r2SCAN meta-GGA gives Al2O9Sr3Ta [P-3m1, No. 164] an Al 3p orbital occupancy per atom of 0.7, a band center ε_3p − E_F of occupied Al states of -3.96 eV, a Ta 5d orbital occupancy per atom of 2.4, a band center ε_5d − E_F of occupied Ta states of -3.96 eV, an O 2p orbital occupancy per atom of 5.1 and a band center ε_2p − E_F of occupied O states of -2.33 eV. r2SCAN meta-GGA gives Ba(O2)2 (barium superoxide) [P21/c, No. 14] a Ba 5p orbital occupancy per atom of 6.0, an occupied Ba 5p band center relative to the valence band maximum of -11.81 eV, an O 2p orbital occupancy per atom of 4.2 and an occupied O 2p band center relative to the valence band maximum of -4.50 eV. r2SCAN+U predicts that brannerite O6PuTi2 has a Pu 6d orbital occupancy per atom of 1.3, an occupied Pu 6d band center relative to the valence band maximum of -3.93 eV, a Pu 5f orbital occupancy per atom of 4.7, an occupied Pu 5f band center relative to the valence band maximum of -1.53 eV, a Ti 3d orbital occupancy per atom of 1.9 and an occupied Ti 3d band center relative to the valence band maximum of -3.95 eV. r2SCAN+rVV10 predicts that SSe2Tl6 [C2/m, No. 12] has a Tl 6s orbital occupancy per atom of 1.7, an occupied Tl 6s band center relative to the valence band maximum of -5.18 eV, a Tl 6p orbital occupancy per atom of 1.2, a Se 4p orbital occupancy per atom of 4.5, an occupied Se 4p band center relative to the valence band maximum of -2.34 eV and a S 3p orbital occupancy per atom of 4.6. r2SCAN+U gives BaNiO5Tb2 [Immm, No. 71] an O 2p orbital occupancy per atom of 5.1 and an occupied O 2p band center relative to the valence band maximum of -2.44 eV. r2SCAN meta-GGA predicts that LaN2V [C2, No. 5] has a La 5d orbital occupancy per atom of 1.5, a band center ε_5d − E_F of occupied La states of -3.69 eV, a La 4f orbital occupancy per atom of 0.2, a band center ε_4f − E_F of occupied La states of -2.83 eV, a V 3d orbital occupancy per atom of 3.3 and a band center ε_3d − E_F of occupied V states of -3.47 eV. r2SCAN meta-GGA gives KTaCl2F4 [P42/mcm] a F 2p orbital occupancy per atom of 5.5 and an occupied F 2p band center relative to the valence band maximum of -2.75 eV. r2SCAN+rVV10 gives C8H7ClO2S [P21/c] a C 2p orbital occupancy per atom of 2.7, an occupied C 2p band center relative to the valence band maximum of -5.41 eV, a H 1s orbital occupancy per atom of 0.6, an occupied H 1s band center relative to the valence band maximum of -6.51 eV, an O 2p orbital occupancy per atom of 4.5 and an occupied O 2p band center relative to the valence band maximum of -5.36 eV. r2SCAN meta-GGA gives B2Ga4O9 [C2/m, No. 12] a Ga 4s orbital occupancy per atom of 0.5, an occupied Ga 4s band center relative to the valence band maximum of -6.00 eV, a Ga 4p orbital occupancy per atom of 0.7, an occupied Ga 4p band center relative to the valence band maximum of -3.89 eV, a B 2p orbital occupancy per atom of 1.0 and an occupied B 2p band center relative to the valence band maximum of -4.25 eV. r2SCAN+rVV10 gives IrLa5S4 [I4/mmm, No. 139] a La 5d orbital occupancy per atom of 2.0, a La 4f orbital occupancy per atom of 0.2, a band center ε_4f − E_F of occupied La states of -2.51 eV, an Ir 5d orbital occupancy per atom of 8.0, a band center ε_5d − E_F of occupied Ir states of -2.61 eV and a S 3p orbital occupancy per atom of 4.5. r2SCAN meta-GGA predicts that Au4HfSn4Zr2 [I-42m, No. 121] has a Sn 5s orbital occupancy per atom of 1.5, an occupied Sn 5s band center relative to the valence band maximum of -7.54 eV, a Sn 5p orbital occupancy per atom of 3.1 and an occupied Sn 5p band center relative to the valence band maximum of -2.67 eV. r2SCAN meta-GGA predicts that IrRh2Zn [Cm, No. 8] has a Rh 4d orbital occupancy per atom of 8.3, a band center ε_4d − E_F of occupied Rh states of -2.86 eV, an Ir 5d orbital occupancy per atom of 7.9, a band center ε_5d − E_F of occupied Ir states of -3.39 eV, a Zn 3d orbital occupancy per atom of 10 and a band center ε_3d − E_F of occupied Zn states of -7.25 eV.